HSE06 band edges on the r2SCAN+rVV10 line-up gives a shorted capacitor of wurtzite Al0.67Sc0.33N (0001) between Ti-ended TiN(111) electrodes (8 cation planes thick, ordered alloy with zigzag chains of the rarer cation, rock-salt TiN strained to fit the film, abrupt single-domain model, with W in place of the metal of the electrode's first plane at its top interface, polarized toward the top interface) (remark: this method missed its lab check; the electrode is strained by up to 5.6%; an electrode reconstructed) an n-type SBH (polarization away from the interface) of 1.03 eV, an electron barrier height for polarization directed toward the interface of 1.79 eV, a hole barrier Φ$_h$ at the interface with negative bound polarization charge of 3.24 eV and a hole Schottky barrier height with polarization pointing toward the interface of 2.48 eV.

HSE06 band edges on the r2SCAN+rVV10 line-up predicts that a shorted capacitor of polar (Pca21) Hf0.5Zr0.5O2 (111) between Ru(0001) electrodes (6 cation planes thick, ordered alloy, hcp Ru strained to fit the film, abrupt single-domain model, polarization counted from cubic fluorite, with Hf in place of all the outermost cations at its top interface, polarized toward the top interface) (remark: this method missed its lab check) has an n-type SBH (polarization away from the interface) of 2.23 eV, an electron barrier height for polarization directed toward the interface of 2.35 eV, a hole barrier Φ$_h$ at the interface with negative bound polarization charge of 3.50 eV and a hole Schottky barrier height with polarization pointing toward the interface of 3.39 eV.

HSE06 band edges on the r2SCAN+rVV10 line-up gives a shorted capacitor of wurtzite Zn0.67Mg0.33O (0001) between Al-ended NiAl(001) electrodes (8 cation planes thick, ordered alloy with zigzag chains of the rarer cation, CsCl-type NiAl strained to fit the film, single domain) (remark: this method missed its lab check; an interface reacted; sensitive to the k-mesh; carriers spilled into the film in r2SCAN+rVV10, so barriers and fields reflect a pinned band edge, not the interface) an n-type SBH (polarization away from the interface) of -0.20 eV, an electron barrier height for polarization directed toward the interface of 0.24 eV, a hole barrier Φ$_h$ at the interface with negative bound polarization charge of 3.65 eV and a hole Schottky barrier height with polarization pointing toward the interface of 3.21 eV.

LDA on r2SCAN+rVV10 geometries gives a shorted metal-ferroelectric-metal structure of Pca2_1 Hf$_{0.5}$Zr$_{0.5}$O$_2$(001) with Ti-terminated TiN(111) as top and bottom electrodes (8 cation planes thick, ordered alloy, rock-salt TiN strained to fit the film, abrupt single-domain model, polarization counted from cubic fluorite, with Nb in place of all the outermost cations and 1/2 O added for each outermost cation at its top interface, polarized toward the top interface) (remark: the same calculation in HSE06 missed its lab check) an n-type SBH (polarization away from the interface) of 0.78 eV, an electron barrier height for polarization directed toward the interface of 1.10 eV, a hole barrier Φ$_h$ at the interface with negative bound polarization charge of 3.22 eV and a hole Schottky barrier height with polarization pointing toward the interface of 2.89 eV.

PBEsol on r2SCAN+rVV10 geometries gives a shorted FeCAP made of (111)-oriented Pca21 HfO$_2$ and Ru(0001) electrodes (6 cation planes thick, hcp Ru strained to fit the film, abrupt single-domain model, polarization counted from cubic fluorite, with 1/2 H added for each outermost cation at its top interface, polarized toward the top interface) (remark: the same calculation in HSE06 missed its lab check) an n-type SBH (polarization away from the interface) of 1.82 eV, an electron barrier height for polarization directed toward the interface of 1.92 eV, a hole barrier Φ$_h$ at the interface with negative bound polarization charge of 2.56 eV and a hole Schottky barrier height with polarization pointing toward the interface of 2.46 eV.

RPBE on r2SCAN+rVV10 geometries gives a shorted capacitor of tetragonal (P42/nmc) HfO2 (100) between RuAl(110) electrodes (8 cation planes thick, clamped to the polar phase's lattice, pseudocubic indices, fourfold axis in the plane along the polar phase's long axis, CsCl-type RuAl strained to fit the film, abrupt single-domain model) (remark: the same calculation in HSE06 missed its lab check; the film's middle turned polar) an electron injection barrier (average of top and bottom contacts) of 1.42 eV and a hole Schottky barrier φ$_p$ (top and bottom interface average) of 3.16 eV.

RPBE on r2SCAN+rVV10 geometries predicts that a shorted metal-ferroelectric-metal structure of Pca2_1 Hf$_{0.5}$Zr$_{0.5}$O$_2$(001) with Ti-terminated TiC(111) as top and bottom electrodes (cation-ordered monodomain film of 8 cation layers, rocksalt TiC electrodes strained to the film lattice, sharp interfaces, P relative to cubic fluorite) (remark: the same calculation in HSE06 missed its lab check; the film became distorted at an interface) has an n-type SBH (polarization away from the interface) of 0.73 eV and an electron barrier height for polarization directed toward the interface of 0.29 eV.

PBEsol with a finer k-mesh on r2SCAN+rVV10 geometries gives (0001)-oriented wurtzite Ga$_{0.67}$Sc$_{0.33}$N between shorted (111)-oriented gold electrodes (8-cation-layer monodomain film, zigzag-chain ordering of the minority cation, abrupt interfaces, face-centered cubic gold strained to match) (remark: the same calculation in HSE06 missed its lab check) an n-type SBH (polarization away from the interface) of 1.97 eV, an electron barrier height for polarization directed toward the interface of 1.47 eV, a hole barrier Φ$_h$ at the interface with negative bound polarization charge of 1.04 eV and a hole Schottky barrier height with polarization pointing toward the interface of 1.55 eV.

r2SCAN+rVV10 predicts that a shorted FeCAP made of (001)-oriented Pca21 Hf$_{0.5}$Zr$_{0.5}$O$_2$ and Mo(110) electrodes (8 cation planes, ordered alloy film, bcc Mo strained in-plane to the film, monodomain with abrupt interfaces, P from cubic fluorite, top electrode's first atomic layer swapped entirely for Ti, up-polarized (toward the top interface)) (remark: the same calculation in HSE06 missed its lab check; a band edge is near the Fermi level in r2SCAN+rVV10, so carriers may spill into the film; electrons in the film probably pin an interface's barrier) has an n-type SBH (polarization away from the interface) of 1.45 eV, an electron barrier height for polarization directed toward the interface of 0.31 eV, a hole barrier Φ$_h$ at the interface with negative bound polarization charge of 3.13 eV and a hole Schottky barrier height with polarization pointing toward the interface of 4.28 eV.

HSE06 band edges on the r2SCAN+rVV10 line-up predicts that a shorted FeCAP made of (001)-oriented Pca21 ZrO$_2$ and Mo(110) electrodes (single-domain ferroelectric 10 cation planes thick, misfit taken up by straining bcc Mo, abrupt interfaces, taking P = 0 for cubic fluorite) (remark: this method missed its lab check) has an n-type SBH (polarization away from the interface) of 1.84 eV, an electron barrier height for polarization directed toward the interface of 1.81 eV, a hole barrier Φ$_h$ at the interface with negative bound polarization charge of 3.70 eV and a hole Schottky barrier height with polarization pointing toward the interface of 3.73 eV.

PBEsol on r2SCAN+rVV10 geometries gives HfO$_2$ (tetragonal, P42/nmc, (100) orientation) between the Ta-terminated (111) faces of two TaN electrodes shorted together (thickness 8 cation planes, lattice fixed to that of the polar phase, pseudocubic notation, in-plane fourfold axis along the long axis of the polar phase, rocksalt TaN electrodes matched to the film, abrupt single-domain) (remark: the same calculation in HSE06 missed its lab check; an electrode reconstructed) an electron injection barrier (average of top and bottom contacts) of 0.69 eV and a hole Schottky barrier φ$_p$ (top and bottom interface average) of 3.90 eV.

RPBE on r2SCAN+rVV10 geometries predicts that a shorted capacitor of wurtzite Al0.67Sc0.33N (0001) on Pt(111) and under Ti(0001) (8 cation planes thick, ordered alloy with zigzag chains of the rarer cation, fcc Pt and hcp Ti strained to fit the film, single domain, polarized toward the top interface) (remark: the same calculation in HSE06 missed its lab check; an electrode reconstructed; an interface reacted) has an n-type SBH (polarization away from the interface) of 1.31 eV, an electron barrier height for polarization directed toward the interface of 0.74 eV, a hole barrier Φ$_h$ at the interface with negative bound polarization charge of 1.32 eV and a hole Schottky barrier height with polarization pointing toward the interface of 1.89 eV.

PBEsol on r2SCAN+rVV10 geometries gives (0001)-oriented wurtzite Al$_{0.67}$Sc$_{0.33}$N between shorted (111)-oriented platinum electrodes (film 8 cation layers thick, zigzag-chain ordering of the rarer cation, fcc Pt coherently strained to the film, abrupt monodomain model, top electrode's interface-facing metal layer fully substituted by W, P pointing away from the bottom interface) (remark: the same calculation in HSE06 missed its lab check; an electrode reconstructed) an n-type SBH (polarization away from the interface) of 1.50 eV, an electron barrier height for polarization directed toward the interface of 1.25 eV, a hole barrier Φ$_h$ at the interface with negative bound polarization charge of 1.26 eV and a hole Schottky barrier height with polarization pointing toward the interface of 1.51 eV.

LDA on r2SCAN+rVV10 geometries gives a shorted metal-ferroelectric-metal structure of Pca2_1 HfO$_2$(001) with Ti-terminated TiN(111) as top and bottom electrodes (8 cation planes thick, rock-salt TiN strained to fit the film, abrupt single-domain model, polarization counted from cubic fluorite, with 1 O removed for each outermost cation at its top interface, polarized away from the top interface) (remark: the same calculation in HSE06 missed its lab check) an n-type SBH (polarization away from the interface) of 1.05 eV, an electron barrier height for polarization directed toward the interface of 1.07 eV, a hole barrier Φ$_h$ at the interface with negative bound polarization charge of 3.25 eV and a hole Schottky barrier height with polarization pointing toward the interface of 3.23 eV.

LDA on r2SCAN+rVV10 geometries gives Hf$_{0.5}$Zr$_{0.5}$O$_2$ (tetragonal, P42/nmc, (100) orientation) between the Ta-terminated (111) faces of two TaN electrodes shorted together (8 cation planes thick, ordered alloy, clamped to the polar phase's lattice, pseudocubic indices, fourfold axis in the plane along the polar phase's long axis, rock-salt TaN strained to fit the film, abrupt single-domain model) (remark: the same calculation in HSE06 missed its lab check; some inner layers became distorted; an electrode reconstructed; rough, as the potential in the film isn't linear) an electron injection barrier (average of top and bottom contacts) of 0.36 eV and a hole Schottky barrier φ$_p$ (top and bottom interface average) of 3.71 eV.

PBEsol on r2SCAN+rVV10 geometries predicts that a shorted FeCAP made of (001)-oriented Pca21 HfO$_2$ and W(110) electrodes (8 cation planes thick, bcc W strained to fit the film, abrupt single-domain model, polarization counted from cubic fluorite, with 1/2 H added for each outermost cation at its top interface, polarized away from the top interface) (remark: the same calculation in HSE06 missed its lab check) has an n-type SBH (polarization away from the interface) of 1.72 eV, an electron barrier height for polarization directed toward the interface of 2.02 eV, a hole barrier Φ$_h$ at the interface with negative bound polarization charge of 2.67 eV and a hole Schottky barrier height with polarization pointing toward the interface of 2.37 eV.

LDA on r2SCAN+rVV10 geometries gives a short-circuited capacitor of monoclinic P21/c ZrO$_2$ (001) between O-terminated IrO$_2$(100) electrodes (8 cation planes thick, clamped to the polar phase's lattice, twofold axis a along the polar phase's long axis, rutile IrO2 strained to fit the film, single domain) (remark: the same calculation in HSE06 missed its lab check; an electrode reconstructed) an electron injection barrier (average of top and bottom contacts) of 1.63 eV and a hole Schottky barrier φ$_p$ (top and bottom interface average) of 1.96 eV.

RPBE on r2SCAN+rVV10 geometries predicts that a shorted Hf$_{0.5}$Zr$_{0.5}$O$_2$ FeCAP (Pca21 phase, (001) orientation) with HfN(110) on both sides (cation-ordered monodomain film of 8 cation layers, rocksalt HfN electrodes strained to the film lattice, sharp interfaces, P relative to cubic fluorite) (remark: the same calculation in HSE06 missed its lab check; the electrode is strained by up to 5.1%; a band edge may be pinned at the Fermi level; electrons in the film probably pin an interface's barrier) has an n-type SBH (polarization away from the interface) of 0.71 eV, an electron barrier height for polarization directed toward the interface of 0.21 eV, a hole barrier Φ$_h$ at the interface with negative bound polarization charge of 3.41 eV and a hole Schottky barrier height with polarization pointing toward the interface of 3.91 eV.

RPBE on r2SCAN+rVV10 geometries gives a shorted capacitor of tetragonal (P4mm) PbZr0.5Ti0.5O3 (001) between TiN(001) electrodes (17 cation planes thick, ending in PbO, ordered alloy, rock-salt TiN strained to fit the film, abrupt single-domain model) (remark: the same calculation in HSE06 missed its lab check; the electrode is strained by up to 5.5%; sensitive to spin; a band edge is near the Fermi level in r2SCAN+rVV10, so carriers may spill into the film; electrons in the film probably pin an interface's barrier) an n-type SBH (polarization away from the interface) of 0.02 eV, an electron barrier height for polarization directed toward the interface of 0.45 eV, a hole barrier Φ$_h$ at the interface with negative bound polarization charge of 2.46 eV and a hole Schottky barrier height with polarization pointing toward the interface of 2.03 eV.

PBEsol with a finer k-mesh on r2SCAN+rVV10 geometries predicts that ferroelectric orthorhombic (Pca2_1) Hf$_{0.5}$Zr$_{0.5}$O$_2$(111) sandwiched between short-circuited Pt(111) electrodes (6 cation planes thick, ordered alloy, fcc Pt strained to fit the film, abrupt single-domain model, polarization counted from cubic fluorite, with Y in place of all the outermost cations and 1/2 O removed for each outermost cation at its top interface, polarized toward the top interface) (remark: the same calculation in HSE06 missed its lab check; an electrode reconstructed) has an n-type SBH (polarization away from the interface) of 2.09 eV, an electron barrier height for polarization directed toward the interface of 2.41 eV, a hole barrier Φ$_h$ at the interface with negative bound polarization charge of 1.87 eV and a hole Schottky barrier height with polarization pointing toward the interface of 1.55 eV.

PBEsol with a finer k-mesh on r2SCAN+rVV10 geometries predicts that a polar orthorhombic Hf$_{0.5}$Zr$_{0.5}$O$_2$(001) thin film (space group Pca2_1) with silicon-terminated CoSi$_2$(001) top and bottom electrodes shorted together (8 cation planes thick, ordered alloy, fluorite-type CoSi2 strained to fit the film, abrupt single-domain model, polarization counted from cubic fluorite, with 1/2 O removed and 1/2 N added for each outermost cation at its top interface, polarized away from the top interface) (remark: the same calculation in HSE06 missed its lab check; the electrode is strained by up to 5.1%) has an n-type SBH (polarization away from the interface) of 1.25 eV, an electron barrier height for polarization directed toward the interface of 1.30 eV, a hole barrier Φ$_h$ at the interface with negative bound polarization charge of 2.76 eV and a hole Schottky barrier height with polarization pointing toward the interface of 2.71 eV.

LDA on r2SCAN+rVV10 geometries predicts that a shorted capacitor of polar (Pca21) Hf0.5Zr0.5O2 (001) between RuAl(110) electrodes (8 cation planes thick, ordered alloy, CsCl-type RuAl strained to fit the film, abrupt single-domain model, polarization counted from cubic fluorite, with 1/2 H added for each outermost cation at its top interface, polarized away from the top interface) (remark: the same calculation in HSE06 missed its lab check) has an n-type SBH (polarization away from the interface) of 1.21 eV, an electron barrier height for polarization directed toward the interface of 1.41 eV, a hole barrier Φ$_h$ at the interface with negative bound polarization charge of 2.78 eV and a hole Schottky barrier height with polarization pointing toward the interface of 2.59 eV.

spin-polarized r2SCAN+rVV10 on geometries relaxed without spin gives a shorted MIM structure with VN(001) plates and a (001)-oriented P4mm BaTiO$_3$ insulator (16 cation planes thick, ending in TiO2 below and BaO above, rock-salt VN strained to fit the film, abrupt single-domain model, polarized toward the top interface) (remark: the same calculation in HSE06 missed its lab check; carriers spilled into the film in r2SCAN+rVV10, so barriers and fields reflect a pinned band edge, not the interface) an n-type SBH (polarization away from the interface) of -0.14 eV, an electron barrier height for polarization directed toward the interface of -0.06 eV, a hole barrier Φ$_h$ at the interface with negative bound polarization charge of 2.37 eV and a hole Schottky barrier height with polarization pointing toward the interface of 2.29 eV.

HSE06 band edges on the r2SCAN+rVV10 line-up predicts that ferroelectric orthorhombic (Pca2_1) Hf$_{0.5}$Zr$_{0.5}$O$_2$(111) sandwiched between short-circuited Ir(111) electrodes (6 cation planes thick, ordered alloy, fcc Ir strained to fit the film, abrupt single-domain model, polarization counted from cubic fluorite, with 1/2 O removed for each outermost cation at its top interface, polarized away from the top interface) (remark: this method missed its lab check) has an n-type SBH (polarization away from the interface) of 2.41 eV, an electron barrier height for polarization directed toward the interface of 2.69 eV, a hole barrier Φ$_h$ at the interface with negative bound polarization charge of 3.31 eV and a hole Schottky barrier height with polarization pointing toward the interface of 3.03 eV.

r2SCAN+rVV10 predicts that a short-circuited CoAl(001)/Zn$_{0.67}$Mg$_{0.33}$O(0001)/CoAl(001) capacitor with a wurtzite film and Al-terminated electrodes (t = 8 cation planes, ordered alloy with the scarcer cation in zigzag chains, CoAl (CsCl structure) with in-plane lattice set to the film's, uniformly polarized) (remark: the same calculation in HSE06 missed its lab check; an interface reacted; sensitive to the k-mesh; carriers spilled into the film in r2SCAN+rVV10, so barriers and fields reflect a pinned band edge, not the interface) has an n-type SBH (polarization away from the interface) of -0.42 eV, an electron barrier height for polarization directed toward the interface of -0.58 eV, a hole barrier Φ$_h$ at the interface with negative bound polarization charge of 2.56 eV and a hole Schottky barrier height with polarization pointing toward the interface of 2.73 eV.

TASK on r2SCAN+rVV10 geometries predicts that a shorted metal-ferroelectric-metal structure of Pca2_1 Hf$_{0.5}$Zr$_{0.5}$O$_2$(001) with O-terminated IrO$_2$(100) as top and bottom electrodes (8 cation planes thick, ordered alloy, rutile IrO2 strained to fit the film, abrupt single-domain model, polarization counted from cubic fluorite, with 1 O added for each outermost cation at its top interface, polarized away from the top interface) (remark: the same calculation in HSE06 missed its lab check; the film became distorted at an interface) has an n-type SBH (polarization away from the interface) of 4.50 eV, an electron barrier height for polarization directed toward the interface of 2.29 eV, a hole barrier Φ$_h$ at the interface with negative bound polarization charge of 0.86 eV and a hole Schottky barrier height with polarization pointing toward the interface of 3.06 eV.

LDA on r2SCAN+rVV10 geometries gives a shorted capacitor of tetragonal (P4mm) PbTiO3 (001) between Cu(001) electrodes (16 cation planes thick, ending in TiO2 below and PbO above, fcc Cu strained to fit the film, abrupt single-domain model, polarized toward the top interface) (remark: the same calculation in HSE06 missed its lab check; the electrode is strained by up to 8.7%; a band edge is near the Fermi level in r2SCAN+rVV10, so carriers may spill into the film) an n-type SBH (polarization away from the interface) of 0.77 eV, an electron barrier height for polarization directed toward the interface of 0.07 eV, a hole barrier Φ$_h$ at the interface with negative bound polarization charge of 0.85 eV and a hole Schottky barrier height with polarization pointing toward the interface of 1.55 eV.

r2SCAN+rVV10 predicts that a shorted capacitor of wurtzite AlN (0001) on Pt(111) and under Ti-ended TiN(111) (8 cation planes thick, fcc Pt and rock-salt TiN strained to fit the film, abrupt single-domain model, polarized away from the top interface) (remark: the same calculation in HSE06 missed its lab check) has an n-type SBH (polarization away from the interface) of 2.14 eV, an electron barrier height for polarization directed toward the interface of 3.50 eV, a hole barrier Φ$_h$ at the interface with negative bound polarization charge of 2.82 eV and a hole Schottky barrier height with polarization pointing toward the interface of 1.46 eV.